DFT results

Crystal; Space group; Theory; Remark; Result; lab value
Fe5Ga3Si2; Cmcm; DFT-r2SCAN; -; "states at the Fermi level per eV per atom of its element (Fe 3d) 0.59; states at the Fermi level per eV per atom of its element (Ga 4s) 0.029; states at the Fermi level per eV per atom of its element (Ga 4p) 0.17; states at the Fermi level per eV per atom of its element (Si 3p) 0.19"; -
calcium metatantalate; Pnma; r2SCAN shifted to the HSE06 gap; -; "refractive index at 589 nm (along a) 2.13; refractive index at 589 nm (along b) 2.16; refractive index at 589 nm (along c) 2.07"; -
RbFeTe2; C2/c; r2SCAN+rVV10; -; distance to the next valence band of its spin 0.29 eV; -
MgAl2(PO4)2(OH)2·8H2O; P-1; DFT-r2SCAN; -; "energy above hull 0.0 meV/atom; cohesive energy 4.35 eV/atom; density 2.25 g/cm³"; density 2.23 g/cm³ (gordonite)
Eu2VO4; C2/m; r2SCAN+U; -; density 7.70 g/cm³; -
Pb2Mn2CrO9; P-1; r2SCAN+U; -; "shear modulus 34.1 GPa; Young's modulus 87.5 GPa; Poisson ratio 0.28; density 6.51 g/cm³; hydrostatic bulk modulus 58.0 GPa; universal anisotropy index 1.9"; -
CoIrTe4; P2/m; r2SCAN+rVV10; -; "states at the Fermi level per eV per atom of its element (Co 3d) 0.54; states at the Fermi level per eV per atom of its element (Ir 5d) 0.41; states at the Fermi level per eV per atom of its element (Te 5s) 0.012; states at the Fermi level per eV per atom of its element (Te 5p) 0.49"; -
YbPt2Si; Pnma; DFT-r2SCAN; -; "unscreened plasma energy of free electrons 1.79 eV; least unscreened plasma energy over polarisations 1.33 eV; sunlight absorbed by an opaque piece 46 %; daylight through a 10 nm film 26 %; mean interband ε2 from 800 to 2500 nm 34"; -
MgNiIr2; Cm; DFT-r2SCAN; -; volume 13.8 Å³/atom; -
Mg3Ir2Al7; C2/c; DFT-r2SCAN; -; "electrons per atom (filled shells, Ir 5d) 8.4; band centre from the Fermi level (filled shells, Ir 5d) -3.58 eV; electrons per atom (filled shells, Al 3p) 2.4; band centre from the Fermi level (filled shells, Al 3p) -3.64 eV"; -
Sr2InSbP; P21/m; r2SCAN+rVV10; -; "reflectance (450 nm) 36 %; reflectance (550 nm) 30 %; reflectance (633 nm) 33 %; reflectance (650 nm) 33 %"; -
Gd2NpN4; Pbam; DFT-r2SCAN; -; "energy above hull 0.0 meV/atom; cohesive energy 6.17 eV/atom; density 10.01 g/cm³; formation energy with spin-orbit coupling -1.694 eV/atom"; -
Ca4Mg3; R-3; DFT-r2SCAN; -; energy of formation -0.05 eV/atom; -
FePt2Sn4; R-3m; DFT-r2SCAN; -; volume 21.0 Å³/atom; -
K3HoSi3O9; Pmn2_1; DFT-r2SCAN; 4f levels left out; "energy above hull 7 meV/atom; density 3.29 g/cm³"; -
ZrCuIn; F-43m; DFT-r2SCAN; -; "electrons per atom (filled shells, Zr 4d) 3.1; band centre from the Fermi level (filled shells, Zr 4d) -1.80 eV; electrons per atom (filled shells, Cu 3d) 9.6; band centre from the Fermi level (filled shells, Cu 3d) -3.59 eV; electrons per atom (filled shells, In 5s) 1.2; band centre from the Fermi level (filled shells, In 5s) -5.78 eV"; -